{"formula": "HfSiO₄", "sg": "I4₁/amd", "case": "nearest-neighbor Hᵢ–v_O pair, charge 0, spin 1/2, about Cs symmetry, nucleus: H with 1 Si at 1.47 Å and 1 Hf at 2.33 Å, part of the defect, 2.8 Å from the atom with the most spin", "xc": "DD-PBE0 on HSE06 geometries", "remark": "this charge is never the stable one", "isotropic ¹H hyperfine coupling a [MHz]": -22.1, "axial ¹H hyperfine coupling b (A∥ = a + 2b) [MHz]": 16.8, "net spin on the atom (in its Voronoi cell) [electrons]": 0.210}
{"formula": "a 3-atom W cluster on α-cristobalite SiO2(101) with 4.9 Cl per nm²", "case": "lowest form found, unreacted with the surface", "xc": "rev-vdW-DF2", "remark": "the same calculation in r2SCAN+rVV10 missed its lab check; rests on an intact structure that is metastable against reacting with the surface", "binding energy per atom against isolated adatoms (positive if bound) [eV]": 3.51, "energy to detach one atom as an isolated adatom [eV]": 5.35, "energy per atom relative to the bulk metal [eV]": 4.91, "binding energy per atom against free atoms (positive if bound) [eV]": 3.82}
{"formula": "amorphous InGaZnO₄", "case": "O atom (bonded to 2 Ga and 2 Zn; 2.80 Å from the defect) at an O vacancy (charge +2; the missing O was bonded to 2 Ga and 1 Zn; nearest metals Ga at 2.3 Å, Zn at 2.4 Å, Ga at 2.4 Å, Ga at 3.1 Å and In at 3.5 Å)", "xc": "LAK on r2SCAN geometries", "remark": "such values missed their lab check; a learned potential made the glass", "quadrupole coupling C_Q of ¹⁷O [MHz]": 3.94}
{"formula": "SiHMe3 adsorbed on chlorinated monoclinic HfO2(-111), with 2.3 terminal Cl and 6.9 bridging Cl per nm²", "case": "coverage 0.76 per nm², intact", "xc": "rev-vdW-DF2//r2SCAN+rVV10", "remark": "not checked against measurements", "adsorption energy (negative if bound) [eV]": -0.37}
{"formula": "pseudomorphic Al₀.₂₅Ga₀.₇₅N/GaN(0001)", "case": "Ga atom (bonded to 3 N at 1.93 to 1.94 Å; 2.0 Å from the defect's centre; 1.6 Å into the GaN from the interface at the N face (000-1) of GaN) at an N vacancy (charge +1; 0.9 Å into the GaN from the interface at the N face (000-1) of GaN) in a stack", "xc": "HSE06 ΔSCF", "remark": "atoms' shifts narrowly missed their lab check; one small model of the interface; the alloy is an ordered stand-in", "core-level Ga 2p binding-energy shift (relative to the same atom without the defect) [eV]": 0.56}
{"formula": "SiH3(NEt2) adsorbed on fluorinated α-Al2O3(0001), with 15.3 bridging F per nm²", "case": "coverage 0.73 per nm², intact", "xc": "HSE06-D3//r2SCAN+rVV10", "remark": "not checked against measurements", "adsorption energy (negative if bound) [eV]": -0.53}
{"formula": "Si(100)-(2×1), with one OH and one H on each dimer, and every OH on the same side of the row", "case": "surface O atom (bonded to Si, and to Hf of the adsorbate; level with the adsorbate-free surface's top heavy atom; one of 2 alike) beside the adsorbed product of the step O-H* + O-HfCl3* → (O)2HfCl2* + HCl (earlier: HfCl4 binds at O-H and loses Cl as HCl), coverage 0.85 per nm²", "xc": "HSE06 ΔSCF on r2SCAN+rVV10 geometries", "remark": "its lab check passed, but had no case like this; the product may have lower forms", "core-level O 1s binding energy (from the vacuum level of the adsorbate-free surface, calibrated to one measured line) [eV]": 535.67}
{"formula": "amorphous indium gallium zinc oxide with an atomic ratio of In:Ga:Zn = 1:1:2", "case": "O atom (neighbours Ga at 1.89 Å (which has 4 O), Zn at 2.07 Å (5 O), In at 2.21 Å (6 O), In at 2.34 Å (4 O); 3.55 Å from the defect) at an O vacancy holding one H (charge 0; as H on metal; the missing O was bonded to 1 In and 3 Zn; nearest metals Zn at 1.7 Å, In at 1.9 Å, Zn at 2.1 Å, Zn at 2.6 Å and Zn at 3.5 Å)", "xc": "HSE06 on r2SCAN geometries", "remark": "a learned potential made the glass; it may ionize in a larger cell; this form is never the stable one in HSE06", "net s spin on the atom (in its PAW sphere) [electrons]": 0.010, "net p spin on the atom (in its PAW sphere) [electrons]": 0.054}
{"formula": "WN(0001)/w-Ga₀.₆₇Sc₀.₃₃N(0001)/WN(0001) junction in short circuit with N termination of both electrodes", "case": "8 cation planes thick, ordered alloy with zigzag chains of the rarer cation, NiAs-type WN strained to fit the film, abrupt single-domain model", "xc": "PBEsol with a finer k-mesh on r2SCAN+rVV10 geometries", "remark": "the same calculation in HSE06 missed its lab check; an electrode reconstructed", "electron barrier (interface that the polarization points away from) [eV]": 2.57, "electron barrier (interface that the polarization points toward) [eV]": 2.13, "hole barrier (interface that the polarization points away from) [eV]": 0.44, "hole barrier (interface that the polarization points toward) [eV]": 0.88}
{"formula": "individual Mo ad-atom on Mo(110) whose topmost layer has one in four atoms replaced by Bi", "xc": "PBEsol", "remark": "not checked against measurements; the adatom is metastable, as it's lower once it enters or rearranges the surface; it may sink or react before it hops; the adatom is partly embedded, or the surface buckles under it; the added element's arrangement is assumed", "hopping diffusion barrier in the easiest direction [eV]": 1.353, "hopping diffusion barrier in the second easiest direction [eV]": 1.353, "barrier for exchange with a surface atom [eV]": 0.354}
{"formula": "Si(CH₃)(OH) adsorbed on the Ru(0001) surface", "xc": "rev-vdW-DF2", "net Bader charge on the adsorbate [e]": 0.32, "work function change on adsorption (one adsorbate per 1.02 nm²) [eV]": -0.63, "highest harmonic wavenumber of the adsorbate [cm-1]": 3601}